| Crystal | Space group | Method | Formation energy per atom [eV atom⁻¹] |
|---|---|---|---|
| cubic Ti4PdPt3Si4 | P-43m, No. 215 | PET-MAD-S 1.6 (machine-learned potential) | -0.94 |
| rhombohedral TiSi4C5 | R3m, No. 160 | PBEsol | -0.19 |
| orthorhombic ScB2N3 | Fmm2, No. 42 | rev-vdW-DF2 | -0.82 |
| monoclinic Co4Ni4Ge3Si5 | Pm, No. 6 | r2SCAN | -0.35 |